First-principles data

Calculations on Fe<sub>2</sub>CoPt in R3m with PET-OMat-S (machine-learned potential) yield an elastic stiffness constant C<sub>11</sub> of 268.8 GPa, an elastic stiffness constant C<sub>12</sub> of 136.5 GPa, an elastic stiffness constant C<sub>13</sub> of 138.1 GPa, an elastic stiffness constant C<sub>33</sub> of 283.2 GPa and an elastic stiffness constant C<sub>44</sub> of -35.58 GPa.

Calculations on HfAu in Pm-3m with MACE-MPA-0 (machine-learned potential) yield an elastic stiffness constant C<sub>11</sub> of 119.8 GPa, an elastic stiffness constant C<sub>12</sub> of 128.4 GPa and an elastic stiffness constant C<sub>44</sub> of 57.12 GPa.

With SevenNet-l3i5 (machine-learned potential), we obtain for CdGa<sub>2</sub>SiO<sub>6</sub> in P-6m2 an elastic stiffness constant C<sub>11</sub> of 107.7 GPa, an elastic stiffness constant C<sub>12</sub> of 253.2 GPa, an elastic stiffness constant C<sub>13</sub> of 29.98 GPa, an elastic stiffness constant C<sub>33</sub> of 20.55 GPa and an elastic stiffness constant C<sub>44</sub> of 17.06 GPa.

With SevenNet-l3i5 (machine-learned potential), we obtain for Li5Ta4O8 in F-43m an elastic stiffness constant C<sub>11</sub> of -69.53 GPa, an elastic stiffness constant C<sub>12</sub> of 328.6 GPa and an elastic stiffness constant C<sub>44</sub> of -3.17 GPa.